DFT results

Q: What does PBEsol give for Pb2YNbO6 in No. 12 (biaxial ε_∥ = +1.6%, (001) plane)?
A: The calculated band gap is 1.94 eV.

Task: estimate the HSE06 result for Sr2SnMg2Se5 in I4mm.
Answer: calculated smallest direct gap 1.123 eV

Task: estimate the PET-OMat-S (machine-learned potential) result for BaSrMg2In6 in No. 21 (biaxial ε_∥ = -4.5%, (001) plane).
Answer: volume 28.2 Å³/atom

Q: What does PBEsol give for CaGaSbS in No. 160?
A: The volume is 30.1 Å³/atom.